Simulation summary

CaSn₂O₃ (space group Pnma), free-standing 2D crystal, 2 layers
functional: TPSS
CBM depth below vacuum: 3.01 eV

VW2Cr3 (space group P4/mmm)
functional: r2SCAN
electronic density of states near the Fermi level (within about 0.2 eV): 0.564 states/eV per atom